When CdMnAsCl (space group P3m1) (in the CdZnAsCl lattice) is calculated with PBE+D3(BJ), the mean distance to the nearest neighbour is 2.516 Å and the mean distance from the Mn site to its first shell of neighbours is 2.435 Å.

We ran PBE on ordered Cs₀.₅Rb₀.₅ (space group P4/mmm) (under biaxial strain of -3.6% in the (001) plane, other dimensions fixed) and found that its mean distance to the nearest neighbour is 4.999 Å and its shortest distance from Cs to its first shell of neighbours is 4.999 Å.